Simulation summary

- Co3Ga3Ge in #166, neutral antisite Ga on the Co sublattice, 28-atom cell, from the pure elements: GGA-PBEsol energy of formation 2.1 eV
- RuIr3 in #12, neutral antisite Ru on the Ir sublattice (site 3 of 3), 32-atom cell, Ir-rich: HSE06 hybrid DFT (remark: doubtful: it includes the strain energy of another functional's geometry) energy of formation 0.2 eV
- ordered AlP0.5As0.5 in #5, neutral antisite As on the Al sublattice (next to 1 As and 3 P), 36-atom cell, from the pure elements: r2SCAN meta-GGA energy of formation 3.0 eV
- IrNi2CuAl4 in #25, neutral missing Ni atom (site 2 of 4), 32-atom cell, from the pure elements: PET-OMat-S (machine-learned potential) energy of formation 1.0 eV
- ZrNbCN in Pmm2, neutral Zr vacancy (next to 2 C and 4 N), 32-atom cell, from the pure elements: HSE06 hybrid DFT (remark: doubtful: it includes the strain energy of another functional's geometry) energy of formation 4.4 eV
- MnGaGe in #139, neutral Mn self-interstitial, 30-atom cell, from the pure elements: GGA-PBEsol energy of formation 0.8 eV
- KBiSTe in #160, neutral missing Te atom, 28-atom cell, from the pure elements: GGA-PBEsol energy of formation 1.7 eV
- RhBiS2 in #166, neutral antisite S on the Rh sublattice, 28-atom cell, from the pure elements: N12 (remark: doubtful: it includes the strain energy of another functional's geometry) energy of formation 3.2 eV
- W2V2S5Te3 in Pm, neutral W vacancy (4-fold site), 24-atom cell, from the pure elements: HSE06+D3(BJ) (remark: doubtful: it includes the strain energy of another functional's geometry) energy of formation 3.7 eV
- Mg2CdHgTe4 in Amm2, neutral Mg vacancy, 32-atom cell, from the pure elements: PBEsol+D3(BJ) (remark: doubtful: it includes the strain energy of another functional's geometry) energy of formation 3.8 eV
- BaLa4FeCu4O13 in #83, neutral missing O atom (next to 2 Fe), 46-atom cell, from the pure elements: GGA-PBEsol energy of formation 2.9 eV
- SnHfNb2S8 in #10, neutral antisite Sn on the Nb sublattice (site 1 of 2), 24-atom cell, from the pure elements: PET-OMat-S (machine-learned potential) (remark: doubtful: it includes the strain energy of another functional's geometry) energy of formation 2.1 eV